{"compound": "gaseous TaF5(NCMe)⁻", "system": "doublet, anion of: (acetonitrile)pentafluorotantalum", "method": "ωB97X-D3(BJ)", "smallest tantalum–fluorine internuclear separation (central atom to ligand) [Å]": 1.913, "longest Ta–F distance from the central atom to a ligand [Å]": 1.929, "r(Ta-N) [Å]": 2.058, "minimum bond angle θ(F–Ta–F) [degrees]": 87, "max. bond angle F-Ta-F [degrees]": 174, "smallest ∠(F–Ta–N) [degrees]": 87}
{"compound": "gaseous TaF2(OH)3", "method": "PBE0-D3(BJ)", "smallest Ta-F interatomic distance, central atom to ligand [Å]": 1.871, "longest center-to-ligand Ta-F distance [Å]": 1.918, "r(Ta-O) between the central atom and the ligand [Å]": 1.889, "intrinsic atomic orbital charge on the central Ta [e]": 2.07, "q(Ta) of the central atom from Bader analysis [e]": 3.14}